First-principles data

bond-breaking step that turns adsorbed SiF2N(CH3)2 into adsorbed SiFN(CH3)2 plus fluorine adatom on Si/Ti-terminated Ti5Si3(0001) | rev-vdW-DF2 (remark: the program warned about an electronic state; the barrier may be too low, as DFT didn't follow the whole path) | Si-F distance in the transition state (breaking bond): 2.57 Å | magnitude of the transition state's imaginary frequency (rigid slab): 46 cm-1 | net Bader charge on the adsorbate in the transition state: -1.11 e | zero-point correction to the forward barrier: -0.03 eV